Computed values

According to ωB97M-V//ωB97X-D3(BJ), the gas-phase dissociation SnH3(SH)⁺ → SnH2(SH) + H⁺ (remark: not checked against measurements) has a D(0 K) of 7.30 eV.
At the LAK on r²SCAN geometries level, an In atom (bonded to 5 O; to 6 O without the defect; 3.93 Å from the defect) at interstitial H (charge -1; as a hydroxyl; nearest metals In at 2.5 Å, In at 2.6 Å, In at 2.6 Å, In at 2.7 Å and In at 3.0 Å) in amorphous InZnO_x (In/Zn = 5/1) (remark: such values missed their lab check, which had only other elements; a learned potential made the glass; it may ionize in a larger cell; metals trap two of the electrons, and in HSE06 such forms are almost never as stable as charge +1; includes a lasting rearrangement of the glass) shows an indium-115 quadrupolar coupling C_Q of 259 MHz.
At the r²SCAN+rVV10 level, the reaction Ga(acac)* + F* + Hacac(g) → Ga(acac)2* + HF(g) at a top Ga atom (originally bonded to 5 F) on fivefold-coordinated site on GaF3(01-12) (2.01 nm² supercell) (remark: not checked against measurements; a state may be metastable) shows a ΔE_uptake of the ligand of 0.09 eV.
According to r²SCAN, a N–Ga defect pair (N(O)–Ga(i)) in β-Ga2O3 (defect charge +2, 4-fold Ga site (Ga–O 1.84–1.87 Å) and 3-fold O site (O–Ga 1.84–1.94 Å)) (remark: such values missed their lab check) has an initial-state O 1s core-level binding-energy shift relative to the perfect crystal, averaged over 2 atoms 2.3 Å from the defect center of 0.51 eV, a defect-induced change in the 1s binding energy of one oxygen atom 2.4 Å from the center of the defect (initial-state model, relative to the perfect crystal) of 0.70 eV, an initial-state O 1s core-level binding-energy shift relative to the perfect crystal, averaged over 2 atoms 3.0 Å from the defect center of 1.39 eV, an initial-state O 1s core-level binding-energy shift relative to the perfect crystal, averaged over 2 atoms 3.2 Å from the defect center of 0.69 eV, a defect-induced change in the 1s binding energy of one oxygen atom 3.3 Å from the center of the defect (initial-state model, relative to the perfect crystal) of 1.40 eV and a defect-induced change in the 1s binding energy of one oxygen atom 3.7 Å from the center of the defect (initial-state model, relative to the perfect crystal) of 0.46 eV.
At the RPBE level, H solute at the (10-11)[1-210] symmetrical tilt grain boundary in hcp Ru (one impurity atom per 0.66 nm²) (remark: only its sign in r2SCAN was checked against measurements) shows a Rice-Wang strengthening energy per solute atom (positive = strengthening, negative = embrittling), solute in its most stable site on either fracture surface of -0.88 eV.
According to r²SCAN+rVV10, the etch step *Al + *OH + HBr(g) → *Al-Br + H2O(g) (HBr turning OH into H2O) on (10-10)-oriented AlN with one Al–OH bond per surface Al and one N–H bond per surface N (cell area 0.93 nm²) (remark: the saddle covers only a later part of the step; the surface is metastable, as it has a lower form; charges from the smooth valence density) has an atoms-in-molecules charge on the reacting aluminum atom in the transition structure of 2.40 e, an atoms-in-molecules charge on the reacting oxygen atom in the transition structure of -1.39 e, an atoms-in-molecules charge on the reacting bromine atom in the transition structure of -0.77 e and an atoms-in-molecules charge on the reacting hydrogen atom in the transition structure of 0.65 e.
According to one-shot HSE06 on r²SCAN+rVV10 orbitals and geometries, a Pca2_1 ZrO2 (110) slab in vacuum (8 cation layers) (clean slab at -3% equibiaxial strain, polar axis along [001]) (remark: not checked against measurements; it may have no barrier to the lower form; only metastable; the k-mesh can miss a band edge) has an IP (surface with the higher vacuum level) of 6.65 eV, an ionisation energy I measured to the lower of the slab's two vacuum levels of 5.79 eV, a higher-vacuum-level-side electron affinity of 2.13 eV, an EA (lower-vacuum-level face) of 1.26 eV and a calculated band-gap energy (counting any surface states) of 4.5 eV.
At the PBEsol + Landauer transport level, Mo_Al substitution at the (101)[010] STGB in θ-CuAl2 (solute concentration per unit boundary area: 4.34 nm⁻²) (remark: the same calculation in r2SCAN missed its lab check on pure metals' clean boundaries; a lower structure of the clean boundary exists; the solute changed the boundary's structure; may not be converged) shows an added area-specific resistance vs. the undoped boundary of 1.12 fΩ m², an areal resistance of 1.76 fΩ m², a mean reflection coefficient for electrons of 64.1 % and an areal Landauer conductance of 0.3639 ×10¹⁵ S/m².
At the ωB97M-V//ωB97X-D3(BJ) level, the gas-phase dissociative ionization e⁻ + Mo(NtBu)2(OH) → Mo(NtBu)2⁺ + OH + 2 e⁻ (remark: not checked against measurements) shows a thermochemical threshold at 0 K of 11.08 eV.
At the HSE level, a Ge–C defect pair (Ge(Si)–C(i)) in diamond cubic Si in Fd-3m (charge -1, spin 1/2, about Cs symmetry, nucleus: Si with 1 C at 1.76 Å and 2 Si at 2.28 Å, with the most spin) (remark: the isotropic part lacks core polarization) shows a weakest principal silicon-29 hyperfine coupling of -82.4 MHz, a ²⁹Si principal hyperfine coupling constant (intermediate in magnitude) of -82.8 MHz and a largest-magnitude principal component of A(²⁹Si) of -210 MHz.
At the r²SCAN level, a V_N defect in the TaN(001)–a-Al2O3–TaN(001) sandwich (in the interfacial atomic layer of the electrode at interface 1, 1 Al and 5 Ta nearest neighbours, areal density 8.0×10¹³ cm⁻²) (remark: one site in one model; includes a wider rearrangement of the stack; another form of the defect shifts it differently; only its sign was checked against measurements) shows an electron barrier shift (positive for an increase in effective work function) of 0.02 eV.
At the r²SCAN+rVV10//rev-vdW-DF2 level, CH3NCH(a) → CH2NCH(a) + H(a) on the Ir(111) facet (remark: the same calculation in rev-vdW-DF2 missed its lab check) shows an activation energy from the adsorbed reactant of 0.85 eV.
At the CCSD(T)//ωB97X-D3(BJ) level, the gas-phase dissociative electron attachment e⁻ + MoO2ClBr → MoO2Br + Cl⁻ (remark: not checked against measurements; some of this molecule's thresholds have a large triples correction) shows a thermochemical threshold at 0 K of 0.67 eV.
According to RPBE//rev-vdW-DF2, the reaction SiCl3N(CH3)2* → N(CH3)2* + SiCl3* on Si/Ti-terminated C54-TiSi2(131) (axes a < b < c) (remark: not checked against measurements) has a reaction energy E_rxn, non-interacting separate adsorbates of -1.44 eV.
At the HSE06 on r²SCAN geometries level, Rh interstitial in hydrogenated amorphous silicon carbonitride (a-SiCN:H, 39 at.% H) (averaged over cells with only the lowest-energy site of each counted) (remark: not checked against measurements; the glass is a bond-switching model; inside a band) shows an ε(3+/2+) − Ev of -0.11 eV.
At the optB88-vdW//r²SCAN+rVV10 level, the reaction Ru(EtCp)2 → Ru(EtCp)* + EtCp* (Ru(EtCp)2 = bis(ethylcyclopentadienyl)ruthenium) at a full inhibitor layer of butylphosphonic acid (bound by BuPO3H2 → PC4H10O3* + ½ H2; 5.9 per nm²) on bare molybdenum(110) (surface cell area 1.54 nm²) (remark: not checked against measurements; a structure isn't fully relaxed; a surface atom is drawn up, over an unknown barrier; from a constrained structure, not a true saddle; its electronic state is in doubt) shows a transition-state energy relative to the separated reactants of 8.58 eV, an energy barrier with respect to the adsorbed state of 9.27 eV and a ΔETS, inhibited minus uninhibited surface, each at its best site of 10.76 eV.